When Cs$_2$K$_2$OsO$_4$ [C2/m, No. 12] is calculated with AM05, the calculated electronic band gap is 0.20 eV. We ran N12-SX on boron incorporated on the silicon sublattice (BSi) in Li$_2$CdSiO$_4$ [Pmn2$_1$, No. 31] (1 in 4) and found that its calculated maximum gap around the Fermi energy is 2.746 eV, its calculated energy separation between the highest filled and lowest empty states is 1.503 eV, its total spin magnetic moment of the cell is 1 μB and its largest on-site spin moment is 0.501 μB. When lutetium incorporated on the tin sublattice (LuSn) in IrSn [P$\bar{3}$m1, No. 164] (1 in 18) is calculated with OFR2, the electronic density of states near the Fermi level (within about 0.4 eV) is 0.429 states/eV per atom. We ran DFT-r2SCAN on the (10$\bar{1}$1) In$_3$Se$_2$ surface [R$\bar{3}$m, No. 166] (7.0 Å film) and found that its electronic density of states near the Fermi level (within about 0.2 eV) is 0.475 states/eV per atom. When the (110) surface of VRh3Ga2 [P4/mmm] (4.0 Å film) is calculated with DFT-PBEsol, the workfunction is 4.71 eV. When vanadium incorporated on the chromium sublattice in CrNi$_7$ [P4/mmm, No. 123] (1 in 4) is calculated with DFT-PBEsol (remark: doubtful), the electronic density of states near the Fermi level (within about 0.4 eV) is 1.593 states/eV per atom, the spin polarisation near the Fermi level is -11.90 %, the total spin magnetic moment of the cell is 1.779 μB and the largest on-site spin moment is 1.121 μB. When the (110) HfZr$_4$Zn surface [P4/mmm, No. 123] (4.4 Å film) is calculated with optB88-vdW, the workfunction is 4.20 eV. We ran MACE-MPA-0 (machine-learned potential) on the (110) Ta$_2$MnRu surface [P4/mmm, No. 123] (4.3 Å film) and found that its γ$_{surf}$ is 2.14 J/m². We ran BEEF-vdW on La$_2$Sc$_2$Ge$_2$C [I4/mmm, No. 139] and found that its calculated electronic band gap is 0.00 eV. When La$_5$NS$_4$ [R$\bar{3}$m, No. 166] is calculated with DFT-PBEsol, the electronic density of states near the Fermi level (within about 0.2 eV) is 0.476 states/eV per atom, the Hill shear modulus is 45.85 GPa, the Young's modulus (Voigt–Reuss–Hill average) is 118.7 GPa, the elastic modulus C$_{11}$ is 148.4 GPa, the elastic modulus C$_{12}$ is 58.38 GPa and the elastic modulus C$_{13}$ is 78.31 GPa. We ran HISS on a neutral S vacancy (site 1 of 5) in Cd4Zn4S5Te3 [P3m1] (48-atom cell) and found that its calculated maximum gap around the Fermi energy is 1.036 eV and its calculated energy separation between the highest filled and lowest empty states is 1.036 eV. We ran DFT-HSE06 on Sc2TeS [R3m] and found that its electronic density of states near the Fermi level (within about 0.2 eV) is 0.156 states/eV per atom and its avg. Fermi velocity v$_F$ is 3.267 10⁵ m/s. We ran HSE12s on the (010) surface of Y3C [Immm] (9.9 Å film) and found that its calculated electronic band gap is 0.00 eV. We ran DFT-HSE06 on copper incorporated on the silver sublattice (CuAg) in Mg$_4$Pt$_2$Ag [R$\bar{3}$m, No. 166] (1 in 4) (remark: doubtful: it includes the strain energy of another functional's geometry) and found that its ΔE$_{sub}$ is 0.20 eV. When the (10$\bar{1}$1) CoCu$_4$ surface [R$\bar{3}$m, No. 166] (8.6 Å film) is calculated with DFT-PBEsol, the workfunction is 4.60 eV. We ran DFT (LDA) on phosphorus incorporated on the sulfur sublattice (PS) in ordered GaSe$_{0.5}$S$_{0.5}$ [R3m, No. 160] (1 in 7) and found that its calculated maximum gap around the Fermi energy is 0.701 eV and its calculated energy separation between the highest filled and lowest empty states is 0.000 eV. When Co$_2$NiAg [P4mm, No. 99] is calculated with DFT-PBEsol, the bulk modulus K is 186 GPa. We ran PET-MAD-S 1.6+D3(BJ) (machine-learned potential) on Hf$_2$SnS$_5$Se [Cm, No. 8] and found that its Hill shear modulus is 21.42 GPa, its Young's modulus (Voigt–Reuss–Hill average) is 53.24 GPa, its maximum zone-centre phonon frequency ω$_{max}$ of the modelled cell is 332.1 cm-1, its formation energy referenced to the Cm phases of Hf$_3$S$_5$Se and Sn$_3$S$_5$Se is 9.056 meV per atom and its Voigt-Reuss-Hill Poisson ratio ν$_{VRH}$ is 0.242. When ordered Sr$_{1.5}$Ca$_{0.5}$Pd$_2$CuGe$_3$ [Cm, No. 8] is calculated with r²SCAN+D3(BJ) (remark: doubtful: it includes the strain energy of another functional's geometry), the ΔE$_f$ is -0.64 eV/atom. We ran MACE-MPA-0+D3(BJ) (machine-learned potential) on ordered In$_{0.6}$Ga$_{0.2}$Al$_{0.2}$As$_{0.6}$Sb$_{0.4}$ [Cm, No. 8] and found that its Hill shear modulus is 19.98 GPa, its Young's modulus (Voigt–Reuss–Hill average) is 53.32 GPa, its maximum zone-centre phonon frequency ω$_{max}$ of the modelled cell is 335.2 cm-1, its formation energy referenced to the R3m phases of Ga$_4$AlAs$_3$Sb$_2$ and In$_4$AlAs$_3$Sb$_2$ is 6.714 meV per atom, its Voigt-Reuss-Hill Poisson ratio ν$_{VRH}$ is 0.334 and its Vickers hardness (empirical model) is 3.017 GPa. We ran PET-OMat-S (machine-learned potential) on a neutral thallium vacancy (VTl) in LaHg$_2$Tl [Fm$\bar{3}$m, No. 225] (32-atom cell, from the pure elements) and found that its formation enthalpy is 0.65 eV. When TiW$_3$ [R$\bar{3}$m, No. 166] is calculated with DFT-HSE06, the electronic density of states near the Fermi level (within about 0.4 eV) is 0.632 states/eV per atom. When Cd5InHg2Zn4S12 [P3m1] (middle pair) is calculated with r²SCAN+D3(BJ) (remark: doubtful: it includes the strain energy of another functional's geometry), the pair interaction energy (negative = attractive) is 0.083 eV. We ran DFT-HSE06 on the (001) surface of FePt3Ga [C2/c] (8.7 Å film) and found that its calculated electronic band gap is 0.00 eV. When molybdenum incorporated on the phosphorus sublattice (MoP) in AgCu$_2$PS$_4$ [Pmn2$_1$, No. 31] (1 in 4) is calculated with HISS, the calculated maximum gap around the Fermi energy is 1.226 eV, the calculated energy separation between the highest filled and lowest empty states is 1.226 eV, the total spin magnetic moment of the cell is 1 μB and the largest on-site spin moment is 0.700 μB. We ran DFT (LDA) on a neutral antimony vacancy (VSb) (site 2 of 2) in ordered Ga$_{0.5}$Al$_{0.5}$Sb [C222, No. 21] (24-atom cell, from the pure elements) (remark: doubtful: it includes the strain energy of another functional's geometry) and found that its formation enthalpy is 3.28 eV. When the (110) Ba$_2$GaSn$_6$ surface [Fm$\bar{3}$m, No. 225] (7.2 Å film) is calculated with DFT-PBEsol, the workfunction is 3.41 eV. When the (001) surface of LiBa2AlS4 [P21/m] (15.6 Å film) is calculated with optB88-vdW, the ionization potential is 4.39 eV. When Cd2HgTe3 [Cmc21] is calculated with DFT-r2SCAN, the average volume per atom is 35.4 Å^3/atom. We ran DFT-PBEsol on Mg$_3$WRh$_4$ [I4/mmm, No. 139] and found that its electronic density of states near the Fermi level (within about 0.2 eV) is 0.313 states/eV per atom, its Hill shear modulus is 84.28 GPa, its Young's modulus (Voigt–Reuss–Hill average) is 215.8 GPa, its elastic modulus C$_{11}$ is 301.3 GPa, its elastic modulus C$_{12}$ is 93.70 GPa and its elastic modulus C$_{13}$ is 116.2 GPa. We ran DFT-r2SCAN on the (110) ZrAuZn$_2$ surface [Fm$\bar{3}$m, No. 225] (4.5 Å film) and found that its mean nearest-neighbor separation is 2.787 angstrom, its z$_{max}$ − z$_{min}$ of the slab's atomic positions is 3.254 angstrom and its minimum atomic pair distance r$_{min}$ is 2.776 angstrom. We ran DFT-HSE06 on Cd$_6$SSe$_4$Te [C2, No. 5] and found that its calculated lowest direct bandgap is 1.462 eV.